DFT results

When an O atom (bonded to 2 In and 1 Zn; 3.83 Å from the defect) at interstitial H (charge +1; as a hydroxyl; nearest metals In at 2.5 Å, In at 2.6 Å, In at 2.7 Å, Ga at 2.7 Å and Zn at 3.0 Å) in amorphous In-Ga-Zn-O (In:Ga:Zn = 5:1:6) is calculated with LAK on r2SCAN geometries (remark: such values missed their lab check; a learned potential made the glass), the ¹⁷O NMR quadrupolar coupling parameter C_Q is 3.12 MHz. When Si on Hf's site next to interstitial O in HfO2 (Pca21) (charge +2, at a 3-fold site of O, C1 symmetry, local vibrational mode: the highest of 4, an asymmetric O-O-Si stretch) is calculated with RPBE at r2SCAN's lattice (remark: its lab check passed, but had no case like this), the harmonic vibrational frequency is 909 1/cm. When a C atom (bonded to 3 H and N; one of 8 alike) of intact adsorbed Hf(NMe2)4 on hydroxylated anatase TiO2(001), with 4.7 terminal OH per nm² (coverage 0.78 per nm²) is calculated with r2SCAN ΔSCF on r2SCAN+rVV10 geometries (remark: not checked against measurements; the real surface's full reconstruction is left out; at best metastable, as a reacted form is lower), the core-level shift of C 1s, referenced to C bonded to 3 H and N in isolated Hf(NMe2)4, mean of 8 such atoms is -0.08 eV, the initial-state effect on the C 1s CLBE shift, referenced to C bonded to 3 H and N in Hf(NMe2)4 vapor, mean over 8 such atoms is 0.97 eV and the ΔE$_{FS}$(C 1s) vs. ⟨C(3 H, N)⟩ over 8 atoms in Hf(NMe2)4(g) is -1.05 eV. We ran LAK ΔSCF on r2SCAN geometries on an N atom (bonded to 5 Ti at 2.00 to 2.33 Å; 2.9 Å from the defect's centre; in the electrode's outer plane) at interstitial Cl (2.3 Å into the monoclinic ZrO2(010) from the electrode's outer plane) in a stack of monoclinic ZrO$_2$(010) sandwiched between TiN(001) electrodes with an excess of 5.5 O atoms/nm² (remark: atoms' shifts narrowly missed their lab check; one small model of the interface) and found that its ΔBE (N 1s, same atom, with defect minus without) is -0.25 eV. When substitutional sodium on an tungsten site in a-W$_{64}$B$_{20}$N$_{16}$ (sample mean, one value per site) is calculated with r2SCAN (remark: not checked against measurements; a learned potential made the glass), the substitutional formation energy referenced to bulk Na and bulk W is 2.47 eV. We ran r2SCAN ΔSCF on a metal with a share of the trapped electrons at an O vacancy (charge 0) in amorphous In-Ga-Zn-O (In:Ga:Zn = 2:1:3) (remark: not checked against measurements; a learned potential made the glass; some sites may ionize in a larger cell) and found that its average Ga 2p chemical shift at 7 gallium sites from the mean gallium binding energy in the defect-free film is -0.60 eV, its minimum Ga 2p core-level binding-energy shift over 7 Ga sites (relative to the Ga mean in the defect-free film) is -1.28 eV, its ΔBE(Ga 2p) relative to the Ga mean in the defect-free film (max of 7 Ga sites) is -0.37 eV and its Ga 2p binding energy shift scatter (1σ, 7 sites where the selected atom is Ga) is 0.31 eV. We ran optB86b-vdW on a bilayer of GaSe-type GaInS2 (S-In-Ga-S from the bottom) on HfSe2 in AbC BaaB stacking (bottom-up stacking notation, uppercase anions, strained into a commensurate 1×1 cell) (remark: not checked against measurements) and found that its valence band maximum with respect to the top-surface vacuum level is -5.345 eV and its CBM vs. vacuum (top surface) is -4.883 eV. When the reaction C2* → 2 C* on Al/Cu-terminated θ-CuAl2(101) is calculated with optB88-vdW//rev-vdW-DF2 (remark: not checked against measurements; the surface itself rearranges), the reaction energy with each species adsorbed separately is 0.16 eV. When Os impurity in titanium carbide (TiC) (#225) (chemical-potential range limited by precipitation of the pure elements or by vacancies forming spontaneously, without other compounds as competing phases) is calculated with r2SCAN (remark: not checked against measurements), the Q$_{int}$ (equilibrium, Ti-rich, from the most stable site) is 7.95 eV and the Q$_{int}$ (equilibrium, C-rich, from the most stable site) is 8.75 eV. When AlAs (F-43m) (under a constant hydrostatic pressure of 4 GPa, in tension along [100], other stresses relaxed, stress and strain counted from the hydrostatic state) is calculated with PBEsol, the true tensile stress at 1% strain is 0.74 GPa, the true tensile stress at 2.5% strain is 1.92 GPa, the true tensile stress at 5% strain is 4.04 GPa, the true tensile stress at 7.5% strain is 6.38 GPa, the true tensile stress at 10% strain is 8.88 GPa and the true tensile stress at 12.5% strain is 11.5 GPa. When vanadium (V, which isn't a vacancy) on Zn's site in MgZnSe2 (P-4m2) (an ordered alloy) is calculated with HSE06 (remark: less sure for a partly filled d or f shell; the host's gap may be too narrow; this method missed its lab check), the transition level ε(0/1+) measured from the VBM is 1.52 eV and the transition level ε(0/1+) measured down from the CBM is 1.42 eV. We ran LAK ΔSCF on r2SCAN geometries on a Ti atom (bonded to 3 O at 1.82 to 2.17 Å and 2 N at 2.09 to 2.21 Å; bonded to the added O; 1.0 Å outside the electrode's outer plane) at interstitial O (1.8 Å into the amorphous Ta2O5 from the electrode's outer plane) in a stack of amorphous Ta2O5 between TiN(001) electrodes with 5.2 more O per nm² (remark: atoms' shifts narrowly missed their lab check; one small model of the interface; includes a wider rearrangement of the stack) and found that its Ti 2p3/2 XPS peak position in binding energy (E$_F$ = 0, calibrated to one measured peak) is 456.40 eV and its Ti 2p core-level shift relative to the mean binding energy inside the defect-free electrode is 1.48 eV.